First-principles data

the step in which adsorbed CCHCHCHC(C)CHC and adsorbed O react to give adsorbed CCHC(C)CHCCHC and adsorbed OH on Ru(10-11) was studied in RPBE//rev-vdW-DF2, where its activation barrier with respect to the separately adsorbed reactants equals 1.53 eV.